We ran r2SCAN + T-matrix and Boltzmann transport on Co on Ge's site in diamond-cubic Ge in Fd-3m (neutral, 1 unpaired electron, 1e20 defects/cm³) (remark: this method missed its lab check; leaves out scattering by the defect's spin or reorientation) and found that its ⟨τph-def⁻¹⟩ at 0.5 THz is 0.14 ns⁻¹, its ⟨τph-def⁻¹⟩ at 1 THz is 2.9 ns⁻¹, its ⟨τph-def⁻¹⟩ at 1.5 THz is 36 ns⁻¹, its ⟨τph-def⁻¹⟩ at 2 THz is 63 ns⁻¹, its ⟨τph-def⁻¹⟩ at 3 THz is 56 ns⁻¹ and its ⟨τph-def⁻¹⟩ at 4 THz is 16 ns⁻¹.